Simulation summary

La₅LuIn₂N₂ (I4/mmm) by HISS → density of states within about 0.2 eV of the Fermi level 0.381 states/eV per atom